{"compound": "rhodium aluminide (RhAl)", "space_group": "Pm-3m", "system": "interstitial H atom (H_i), lowest-energy site, H coordinated by 2 Rh, relative to gas-phase H2", "method": "RPBE on rescaled r2SCAN geometries", "remark": "not checked against measurements", "solution energy without ZPE correction [eV]": 1.41, "solution energy including r2SCAN zero-point energy [eV]": 1.45}
{"compound": "molybdenum (Mo)", "space_group": "Im-3m", "system": "substitutional W (W_Mo)", "method": "optB86b-vdW on r2SCAN geometries", "remark": "not checked against measurements", "W defect formation energy (reference: elemental bulk W) [eV]": -0.01}
{"compound": "metallic rhodium (Rh)", "space_group": "Fm-3m", "system": "bound vacancy–nitrogen pair, nitrogen uptake from gaseous N2 at a site bordered by 5 Rh, counting the cost of creating the vacancy", "method": "r2SCAN+rVV10 on rescaled r2SCAN geometries", "remark": "not checked against measurements", "solution energy without ZPE correction [eV]": 2.73, "solution energy including r2SCAN zero-point energy [eV]": 2.75}
{"compound": "CuAl2", "space_group": "I4/mcm", "system": "interstitial He, most stable site, He next to 2 Al, host Al displaced off the lattice sites, He taken from He gas", "method": "PBEsol on rescaled r2SCAN geometries", "remark": "not checked against measurements", "solution energy without ZPE correction [eV]": 2.22, "solution energy including r2SCAN zero-point energy [eV]": 2.29}
{"compound": "additional copper atom in the amorphous MgAl2O4 matrix", "system": "charge state q = 0, lowest-energy site per supercell, averaged over supercells", "method": "PBEsol on r2SCAN geometries", "remark": "not checked against measurements; a learned potential made the glass", "solution energy with respect to elemental bulk Cu [eV]": 2.69, "dissolution energy with respect to a free Cu atom [eV]": -1.38}
{"compound": "non-crystalline Al2SiO5", "system": "one H2O molecule, min.-energy site, 1 cell, d(center–nearest atom) = 2.35 Å in pristine glass, min. contact d(H···O) = 1.55 Å", "method": "PBE0-D3(BJ) on r2SCAN+rVV10 geometries", "remark": "not checked against measurements; a learned potential made the glass; for the intact gas, which may also react with the glass", "E_sol (vs. free gas, < 0 if bound) [eV]": -1.10}
{"compound": "palladium silicide (Pd2Si)", "space_group": "P-62m", "system": "fluorine trapped by the silicon vacancy, the lowest of the inequivalent Si sites, F next to 1 Si, host Si displaced off the lattice sites, including the vacancy's formation, F taken from HF with release of H2, removed Si referred to the pure element", "method": "PBEsol on rescaled r2SCAN geometries", "remark": "not checked against measurements", "solution energy without ZPE correction [eV]": 4.21, "solution energy including r2SCAN zero-point energy [eV]": 4.14}
{"compound": "added aluminum atom in borosilicate glass with B:Si = 4:15", "system": "charge state q = 0, lowest-energy site per supercell, averaged over supercells", "method": "r²SCAN", "remark": "not checked against measurements; the glass is a bond-switching model", "solution energy with respect to elemental bulk Al [eV]": 2.04, "dissolution energy with respect to a free Al atom [eV]": -1.55}
{"compound": "additional lanthanum atom in the amorphous InGaZnO4 matrix", "system": "q = +3, E_F = E_g/2 above the VBM, average of the lowest-energy sites of all cells", "method": "r²SCAN", "remark": "not checked against measurements; a learned potential made the glass", "solution energy with respect to elemental bulk La [eV]": -8.11, "dissolution energy with respect to a free La atom [eV]": -12.04}
{"compound": "cubic hafnium mononitride", "space_group": "Fm-3m", "system": "Au substituting for N, rich limits set by the pure elements or spontaneous vacancies, ignoring other compounds", "method": "r²SCAN", "remark": "not checked against measurements", "E_sol(Au), Hf-rich, μ_Au = E_bulk(Au) [eV]": 4.68, "E_sol(Au), N-rich, μ_Au = E_bulk(Au) [eV]": 5.57}
{"compound": "CoAl", "space_group": "Pm-3m", "system": "O trapped at a vacancy of Co, O next to 1 Co and 4 Al, including the vacancy's formation, O taken from O2 gas, removed Co referred to the pure element", "method": "r²SCAN", "remark": "not checked against measurements; run without spin, though r2SCAN would give the crystal moments", "solution energy without ZPE correction [eV]": -0.97, "heat of solution with zero-point correction [eV]": -0.94}
{"compound": "methylated silica glass (SiCOH) with three Si atoms for every two methyl groups (simulation cell Si27C18O45H54)", "system": "one Kr atom, min.-energy site, 1 cell, d(center–nearest atom) = 3.12 Å in pristine glass, min. contact d(Kr···H) = 3.15 Å", "method": "r2SCAN on r2SCAN+rVV10 geometries", "remark": "not checked against measurements; the glass is a bond-switching model", "E_sol (vs. free gas, < 0 if bound) [eV]": -0.07}
{"compound": "interstitial Co atom in porous organosilicate glass (SiCOH) with two methyls per three Si atoms", "system": "q = -1, E_F = E_g/2 above the VBM, average of the lowest-energy sites of all cells", "method": "DD-PBE0 on r2SCAN geometries", "remark": "not checked against measurements; the glass is a bond-switching model", "dissolution energy with respect to a free Co atom [eV]": 3.04}
{"compound": "additional ruthenium atom in the amorphous Zr2Al2O7 matrix", "system": "q = -1, E_F = E_g/2 above the VBM, average of the lowest-energy sites of all cells", "method": "r²SCAN", "remark": "not checked against measurements; a learned potential made the glass", "solution energy with respect to elemental bulk Ru [eV]": 4.79, "dissolution energy with respect to a free Ru atom [eV]": -1.48}
{"compound": "ruthenium aluminide (RuAl)", "space_group": "Pm-3m", "system": "Fe-for-Al substitution (Fe_Al), chemical potentials bounded by the elemental phases or spontaneous vacancy formation, competing compounds not considered", "method": "RPBE on r2SCAN geometries", "remark": "not checked against measurements", "E_sol(Fe), Ru-rich, μ_Fe = E_bulk(Fe) [eV]": -0.03, "E_sol(Fe), Al-rich, μ_Fe = E_bulk(Fe) [eV]": 1.24}
{"compound": "additional copper atom in the amorphous WO3 matrix", "system": "q = +2, E_F = E_g/2 above the VBM, average of the lowest-energy sites of all cells", "method": "DD-PBE0 on r2SCAN geometries", "remark": "not checked against measurements; a learned potential made the glass; the glass settled further in some cells", "dissolution energy with respect to a free Cu atom [eV]": -6.41}
{"compound": "interstitial Na atom in porous organosilicate glass (SiCOH) with two methyls per three Si atoms", "system": "charge state q = 0, lowest-energy site per supercell, averaged over supercells", "method": "DD-PBE0 on r2SCAN geometries", "remark": "not checked against measurements; the glass is a bond-switching model", "dissolution energy with respect to a free Na atom [eV]": -0.09}
{"compound": "additional lithium atom in the amorphous Ga2O3 matrix", "system": "q = +1, E_F = E_g/2 above the VBM, average of the lowest-energy sites of all cells", "method": "HSE06 on r2SCAN geometries", "remark": "not checked against measurements; a learned potential made the glass", "dissolution energy with respect to a free Li atom [eV]": -5.24}
{"compound": "cubic titanium mononitride", "space_group": "Fm-3m", "system": "Au substituting for N, rich limits set by the pure elements or spontaneous vacancies, ignoring other compounds", "method": "optB86b-vdW on r2SCAN geometries", "remark": "not checked against measurements", "E_sol(Au), Ti-rich, μ_Au = E_bulk(Au) [eV]": 5.17, "E_sol(Au), N-rich, μ_Au = E_bulk(Au) [eV]": 7.69}
{"compound": "AlIr", "space_group": "Pm-3m", "system": "interstitial O atom (O_i), most favorable position, O surrounded by 2 Al and 2 Ir atoms, with respect to O in gaseous O2", "method": "PBEsol on rescaled r2SCAN geometries", "remark": "not checked against measurements; the real crystal is probably full of vacancies, unlike this ideal one", "solution energy without ZPE correction [eV]": 0.84, "solution energy including r2SCAN zero-point energy [eV]": 0.90}
{"compound": "Si32P4O74 supercell representing PSG with Si/P = 8", "system": "one Cl2 molecule, min.-energy site, 1 cell, d(center–nearest atom) = 3.14 Å in pristine glass, min. contact d(Cl···O) = 2.94 Å", "method": "PBE0-D3(BJ) on r2SCAN+rVV10 geometries", "remark": "not checked against measurements; the glass is a bond-switching model", "E_sol (vs. free gas, < 0 if bound) [eV]": -0.44}
{"compound": "B/P co-doped amorphous silica (3 B and 2 P per 14 Si, Si28B6P4O75 supercell)", "system": "one He atom, min.-energy site, 1 cell, d(center–nearest atom) = 2.97 Å in pristine glass, min. contact d(He···O) = 2.97 Å", "method": "PBE0-D3(BJ) on r2SCAN+rVV10 geometries", "remark": "not checked against measurements; the glass is a bond-switching model", "E_sol (vs. free gas, < 0 if bound) [eV]": -0.05}
{"compound": "amorphous SiO2 structure of typical density obtained via bond-switching moves", "system": "one Kr atom, min.-energy site, 1 cell, d(center–nearest atom) = 3.21 Å in pristine glass, min. contact d(Kr···O) = 3.26 Å", "method": "rev-vdW-DF2 on r2SCAN+rVV10 geometries", "remark": "not checked against measurements; the glass is a bond-switching model", "E_sol (vs. free gas, < 0 if bound) [eV]": -0.24}
{"compound": "interstitial metal atom, In, in a-SiN:H with hydrogen concentration of 20 at.%", "system": "q = +3, E_F = E_g/2 above the VBM, average of the lowest-energy sites of all cells", "method": "PBEsol on r2SCAN geometries", "remark": "not checked against measurements; the glass is a bond-switching model; the guest binds to a flaw of the glass in some cells", "solution energy with respect to elemental bulk In [eV]": 4.70, "dissolution energy with respect to a free In atom [eV]": 1.98}
{"compound": "additional potassium atom in the amorphous AlN matrix", "system": "q = +1, E_F = E_g/2 above the VBM, average of the lowest-energy sites of all cells", "method": "DD-PBE0 on r2SCAN geometries", "remark": "not checked against measurements; a learned potential made the glass; the glass settled further in some cells", "dissolution energy with respect to a free K atom [eV]": 0.20}
{"compound": "additional rhodium atom in the amorphous Ru70Ta30 matrix", "system": "optimized from starting points in the largest free-volume pockets, avg. over sites", "method": "RPBE on r2SCAN geometries", "remark": "not checked against measurements; a learned potential made the glass", "solution energy with respect to elemental bulk Rh [eV]": -0.26}
{"compound": "additional sodium atom in the amorphous CaMgSi2O6 matrix", "system": "q = +1, E_F = E_g/2 above the VBM, average of the lowest-energy sites of all cells", "method": "PBEsol on r2SCAN geometries", "remark": "not checked against measurements; a learned potential made the glass", "solution energy with respect to elemental bulk Na [eV]": -1.68, "dissolution energy with respect to a free Na atom [eV]": -2.83}
{"compound": "Al3Ru2", "space_group": "I4/mmm", "system": "oxygen trapped by the aluminum vacancy, the lowest of the inequivalent Al sites, O next to 4 Al and 1 Ru, one Ru atom moved from its own site to a site of Al, including the vacancy's formation, O taken from O2 gas, removed Al referred to the pure element", "method": "r2SCAN+rVV10 on rescaled r2SCAN geometries", "remark": "not checked against measurements", "solution energy without ZPE correction [eV]": 0.86, "solution energy including r2SCAN zero-point energy [eV]": 0.89}
{"compound": "scandium trialuminide (Al3Sc)", "space_group": "Pm-3m", "system": "Ni-for-Sc substitution (Ni_Sc)", "method": "r²SCAN", "remark": "not checked against measurements", "defect formation energy of dissolved Ni, chemical potentials fixed by bulk Ni and bulk Sc [eV]": 2.10}
{"compound": "nickel monoaluminide (NiAl)", "space_group": "Pm-3m", "system": "interstitial N atom (N_i), lowest-energy site, N referenced to NH3 with H2 as by-product", "method": "r2SCAN+rVV10 on rescaled r2SCAN geometries", "remark": "not checked against measurements", "solution energy without ZPE correction [eV]": 2.39, "solution energy including r2SCAN zero-point energy [eV]": 1.97}
{"compound": "Si44N62H26 supercell representing amorphous SiN:H with 20 at% H", "system": "one Xe atom, min.-energy site, 1 cell, d(center–nearest atom) = 0.73 Å in pristine glass, min. contact d(Xe···H) = 2.42 Å", "method": "PBE0-D3(BJ) on r2SCAN+rVV10 geometries", "remark": "not checked against measurements; the glass is a bond-switching model; counted from a lower form of the glass", "E_sol (vs. free gas, < 0 if bound) [eV]": 0.57}
{"compound": "an extra In atom in amorphous sp²-bonded BN", "system": "charge +3, Fermi level at mid-gap, mean over cells' lowest sites", "method": "PBEsol on r2SCAN geometries", "remark": "not checked against measurements; the glass is a bond-switching model; the glass settled further in some cells; charge or spin leaves the guest in some cells; an electronic state is unsure", "solution energy with respect to elemental bulk In [eV]": 4.13, "dissolution energy with respect to a free In atom [eV]": 1.40}